Calculated properties

IrCuZn2 [P4/mmm, No. 123] was studied in DFT-r2SCAN, where its ω_p equals 5.40 eV, its r.m.s. Fermi speed equals 7.67 ×10⁵ m/s, its electrical resistivity times electron MFP equals 13.7 ×10⁻¹⁶ Ω m², its smallest principal plasma frequency equals 4.88 eV, its Drude plasma energy (maximum over directions) equals 6.32 eV and its ρλ along the most favorable axis equals 10.0 ×10⁻¹⁶ Ω m².

Na2(IO3)(OH) [Pmn21] was studied in DFT-r2SCAN, where its ⟨q_Bader⟩(Na) equals 0.88 e, its ⟨q_Bader⟩(H) equals 0.53 e, its ⟨q_Bader⟩(I) equals 2.63 e and its ⟨q_Bader⟩(O) equals -1.23 e.

Rb2BaOs2O7 [I4/mmm, No. 139] was studied in r2SCAN shifted to the HSE06 gap, where its calculated absorption threshold measured from the band-gap energy equals 0.37 eV, its optical absorption edge at 10 μm⁻¹ (direct transitions only) equals 2.64 eV, its direct-transition absorption coefficient α(589 nm) equals 0.00 per μm and its ideal solar cell efficiency η (thickness L = 0.5 μm, direct absorption) equals 11.8 %.

TlPbNpBr6 [P-31c, No. 163] was studied in r2SCAN+U, where its minimum Np–Br interatomic distance equals 2.92 Å, its minimum Pb–Br interatomic distance equals 3.03 Å and its minimum Tl–Br interatomic distance equals 3.34 Å.

MgGeF6 [Fm-3m, No. 225] was studied in DFT-r2SCAN, where its conduction-band effective mass equals 0.61 m_0.

Within DFT-r2SCAN, Y2Ni3PtAs4 [P-4m2, No. 115] is found to have a crystallographic density D_x of 8.49 g/cm3.

Within DFT-r2SCAN, SrPdSnGe2 [I4mm, No. 107] (remark: metallic, and in good metals electrons carry most of the heat) is found to have a B/G ratio of 3.13, a longitudinal sound velocity of 3.96 km s⁻¹, a transverse elastic wave velocity v_t of 1.88 km s⁻¹, a v_m of 2.11 km s⁻¹, a Debye temperature of 222 K and a κ_min of 0.54 W m⁻¹ K⁻¹.

Within DFT-r2SCAN, FrAl(SO4)2 [P-3, No. 147] is found to have a conduction-band effective mass of 0.51 m_0.

Eu2V2O7 [C2/m, No. 12] was studied in DFT-r2SCAN, where its ρλ figure of merit along the worst transport axis equals 488 ×10⁻¹⁶ Ω m² and its spin polarization P of the electric current equals 100 %.

Within DFT-r2SCAN, TaNi3Al2 [P4/mmm] is found to have a bulk modulus B of 194 GPa.

Within DFT-r2SCAN, CeNi2As2 [I4/mmm, No. 139] is found to have a minimum Ni–As interatomic distance of 2.35 Å and a minimum Ce–As interatomic distance of 3.18 Å.

Ba3Ru4Ga4 [I-43m, No. 217] was studied in DFT-r2SCAN, where its real permittivity ε′ at 633 nm equals -3.3 and its imaginary part of the dielectric function at 633 nm equals 12.